periodic bulk crystal of YF₃ in Pnma, etch reaction YF3(s) + 3 C2H6(g) → Y(C2H5)3(g) + 3 HF(g); RPBE//r²SCAN+rVV10 (remark: only r2SCAN+rVV10 has a lab check's verdict); energy of the overall reaction per atom removed: 10.89 eV